Calculated properties

## Rh-Co-Cu-Al compound Rh3CoCu6Al2 (Cm)
SevenNet-0 (machine-learned potential) results
lowest zone-center optical phonon frequency (negative if imaginary): 74.38 1/cm

## C6H2Br4 (P2_1/c)
M05-2X results
calculated Eg: 7.06 eV

## Ru-Co-Pt-Cu compound Ru2CoPt4Cu (P4/mmm), -1% biaxial strain parallel to (001)
rVV10 results
volume: 14.6 Å³ per atom

## Co4P4Se3S (R3), +1% biaxial strain parallel to (11-20)
SCAN0 results
calculated lowest direct bandgap: 3.153 eV